compound & symmetry & functional & enthalpy of formation [eV atom⁻¹] \\
\hline
orthorhombic NiIrVS4 & Imma & DFT (r2SCAN) & -0.74 \\